Computed values

KWOsO6 (P312) was studied in DFT-r2SCAN (remark: doubtful), where its electron effective mass equals 1.42 m_0.
triclinic C4H5N3O2 (P1) (+1% uniaxial strain along [010]) was studied in SOGGA (remark: doubtful), where its electron effective mass equals 2.96 m_0.